r2SCAN meta-GGA run on amorphous Ga-Zn oxide (Ga:Zn = 2:1), Zn atom (bonded to 3 O; to 4 O without the defect; 2.48 Å from the defect) at an O vacancy holding one H (charge -1; as H on metal; the missing O was bonded to 2 Ga and 2 Zn; nearest metals Ga at 1.1 Å, Ga at 1.7 Å, Zn at 2.5 Å, Ga at 3.2 Å and Zn at 3.4 Å) (remark: not checked against measurements; a learned potential made the glass; metals trap two of the electrons, and in HSE06 such forms are almost never as stable as charge +1; includes a lasting rearrangement of the glass; without the cell's charged background, about 0.2 eV higher per unit of positive charge; with the core hole its sign may differ) finished: initial-state Zn 1s binding-energy shift (relative to its element's mean in the defect-free film) = 0.73 eV, initial-state Zn 1s binding-energy shift (relative to the same atom without the defect) = 0.98 eV
r²SCAN+rVV10 run on tBuOH adsorbed on bare TiN(100), intact molecule, surface coverage 0.86 nm^-2 finished: net Bader charge on the adsorbate = -0.04 e, work function change on adsorption = -0.59 eV
r²SCAN+rVV10 with HSE06 band edges run on 2H-MoTe₂ (P6₃/mmc), In substitutional on Mo (remark: not converged with the cell's size; a charge may not be stable; this method missed its lab check) finished: transition level above valence band (+1/0) = 0.35 eV, transition level below conduction band (+1/0) = 0.84 eV
HSE06 (relaxed in HSE06) run on interstitial H₂ in a-InGaZnO with In:Ga:Zn = 1:4:1, n-type limit with E_F at the CBM, vs. H₂ gas (remark: a learned potential made the glass; not checked against measurements) finished: standard deviation over sites beside voids of the formation energy (charge 0, where H2 stays whole) = 0.09 eV
PBE0-D3(BJ)//ωB97X-D3(BJ) run on ion-pair production in the gas phase (e + ZrS₂ → ZrS⁺ + S⁻ + e) (remark: not checked against measurements) finished: thermochemical threshold energy at 0 K = 9.89 eV
r²SCAN with semicore states run on low-density amorphous InGaZnO₄ (4.75 g/cm³), Ga atom (bonded to 4 O at 1.78 to 1.91 Å), pristine, quenched model 8 (remark: such values missed their lab check; a learned potential made the glass) finished: quadrupole coupling C_Q of ⁷¹Ga = 29.3 MHz
ωB97M-V/SMD//B3LYP-D4 run on the aqueous cleavage of the Si-Ge bond of SiHF2-GeH3 (a cluster model of SiGe) by water, 3 further explicit waters, in pure water, associative path (remark: this method missed its lab check; the change with temperature is unreliable; ωB97M-V's barriers for Ge and SiGe are far above those from measured etch rates) finished: Gibbs energy barrier at 80 °C (largest rise from the reactants or any minimum reached first) = 71.0 kJ/mol, log10 of the Eyring rate per bond in s⁻¹ (80 °C, in pure water) = 2.4, Gibbs energy barrier at 160 °C (largest rise from the reactants or any minimum reached first) = 82.7 kJ/mol, log10 of the Eyring rate per bond in s⁻¹ (160 °C, in pure water) = 3.0
ωB97M-V//ωB97X-D3(BJ) run on gas-phase electron–RhF₂ collision process yielding the RhF⁺ fragment ion, a neutral F atom and 2 free electrons (remark: not checked against measurements) finished: thermochemical threshold energy at 0 K = 13.48 eV